Within transition-state theory on HSE06-D3(BJ)//r²SCAN+rVV10, the reaction N-H* + Ru(EtCp)(dmpd) → N-Ru(EtCp)* + Hdmpd (Ru(EtCp)(dmpd) = (2,4-dimethylpentadienyl)(ethylcyclopentadienyl)ruthenium) at a full inhibitor layer of acetic acid (bound by AcOH + NH2* → C2H3O2* + NH3; 4.3 per nm²) on amorphous Si3N4 with 4.3×10¹⁴ cm⁻² NH2 and 4.3×10¹⁴ cm⁻² NH (cell footprint 1.16 nm², gas pressure set to 10 Pa) (remark: not checked against measurements; its edge-sharing tetrahedra may be unusually reactive; one patch of a glass that a learned potential made; the slab has a lower form; with estimated vibrations) is found to have an Ea,des of the gaseous product at 250 °C (Arrhenius) of 0.75 eV and a log10 k in s⁻¹ for the product desorption step at 250 °C of 12.8.
Within transition-state theory on rev-vdW-DF2//r²SCAN+rVV10, the reaction O-H* + Zr(NMe2)4 → O-Zr(NMe2)3* + HNMe2 (with further changes of bonds; Zr(NMe2)4 = tetrakis(dimethylamido)zirconium) on amorphous SiO2 with 4.1 OH per 100 Å² of surface (cell footprint 1.45 nm², gas pressure set to 10 Pa) (remark: not checked against measurements; an upper limit; one patch of a glass that a learned potential made; other bonds change too; the slab has a lower form) is found to have an Ea,des of the gaseous product at 250 °C (Arrhenius) of 1.01 eV and a log10 k in s⁻¹ for the product desorption step at 250 °C of 7.7.
The reaction O-H* + Ru(EtCp)2 → O-Ru(EtCp)* + EtCpH (Ru(EtCp)2 = bis(ethylcyclopentadienyl)ruthenium) at a full inhibitor layer of butanethiol (bound by BuSH + OH* → C4H9S* + H2O; 3.3 per nm²), less one molecule per cell, on amorphous HfO2 with 6.7 OH per nm² (1.19 nm² cell, gas at 10 Pa) was studied in transition-state theory on HSE06-D3(BJ)//r²SCAN+rVV10 (remark: not checked against measurements; one patch of a glass that a learned potential made; with estimated vibrations), where its Ea,des of the gaseous product at 250 °C (Arrhenius) equals 1.43 eV and its log10 k in s⁻¹ for the product desorption step at 250 °C equals 5.0.
The reaction O-H* + GaMe3 → O-GaMe2* + CH4 (GaMe3 = trimethylgallium) at a full inhibitor layer of aniline (bound by aniline + OH* → C6H6N* + H2O; 4.5 per nm²), less one molecule per cell, on amorphous Al2O3 with 7.2 OH per 100 Å² of surface (cell footprint 1.11 nm², gas pressure set to 10 Pa) was studied in transition-state theory on rev-vdW-DF2//r²SCAN+rVV10 (remark: not checked against measurements; one patch of a glass that a learned potential made; the slab has a lower form; with estimated vibrations), where its Ea,des of the gaseous product at 250 °C (Arrhenius) equals 0.06 eV and its log10 k in s⁻¹ for the product desorption step at 250 °C equals 11.9.